First-principles data

According to DD-PBE0 on HSE06 geometries, an arsenic dopant on a nitrogen site paired with the nitrogen vacancy in GaN (gallium mononitride) (charge 0, spin 1/2, about Cs symmetry, nucleus: Ga with 2 N at 1.96 to 1.97 Å, 1 As at 2.31 Å and 1 Ga at 2.61 Å, 3.15 Å from the atom with the most spin) has a ⁶⁹Ga quadrupolar coupling constant CQ of 13.9 MHz and a Voronoi spin population of the atom of 0.140 electrons. At the HSE06 level, a chromium dopant on a gallium site in monoclinic gallium sesquioxide (charge +1, spin 1, on the Ga site with 6 O at a mean 2.00 Å, about Cs symmetry, nucleus: Ga with 4 O at 1.83 to 1.86 Å, 3.33 Å from the atom with the most spin, mean of 2 alike) shows a ⁶⁹Ga quadrupolar coupling constant CQ of 17.1 MHz, a nuclear quadrupole coupling asymmetry η of 0.19, a Voronoi spin population of the atom of 0.004 electrons, a PAW-sphere s spin population of the atom of 0.002 electrons and a Np↑ − Np↓ in the atom's PAW sphere of 0.003 electrons.